Computed values

We ran PBE0 on a neutral Cd_Ga center in Cd2InGa3O8 (R-3m) (calculated in a cell of 28 atoms) (remark: doubtful: differences from other cells or methods may come from unequal k-meshes, smearings or other settings) and found that its computed largest eigenvalue gap in the neighborhood of the Fermi level is 1.377 eV, its computed occupied-unoccupied gap is 0.669 eV, its total magnetic moment per cell is 1 μB and its highest spin moment of any atom is 0.209 μB.
When a neutral O interstitial in Y2TaNbO8 (C2) (24-atom cell) is calculated with DFT (PBEsol), the computed largest eigenvalue gap in the neighborhood of the Fermi level is 3.164 eV and the computed occupied-unoccupied gap is 3.164 eV.
When undoped MgO (Fm-3m) is measured, the band gap is 7.67 eV (ground-state structure, not zinc-blende). We ran DFT (PBE) on a neutral V_O center in MgO (magnesium monoxide) (I4/mmm) ((001)-oriented, in-plane biaxial strain of -1.2%, supercell size 32 atoms) and found that its computed largest eigenvalue gap in the neighborhood of the Fermi level is 3.126 eV and its computed occupied-unoccupied gap is 3.126 eV.
When a Zr_Bi center in SnBiSbTe4 (R3m) (1 in every 4 substituted) is calculated with LAK, the computed largest eigenvalue gap in the neighborhood of the Fermi level is 0.691 eV and the computed occupied-unoccupied gap is 0.000 eV.